Calculated properties

[PBEsol] CsTiICl2 (space group P4/mmm), -1.5% uniaxial strain along [100]: magnetic moment per atom = 0.40 μB per atom
[r2SCAN] RuNiGe2 (space group Pmc21) (remark: doubtful: it includes the strain energy of another functional's geometry): ΔEf = -0.26 eV/atom